According to r²SCAN, YSc6Mg (space group P-6m2) has a reflection dip wavelength λ_dip of 630 nm and a reflectance R(λ_dip) of 53 %.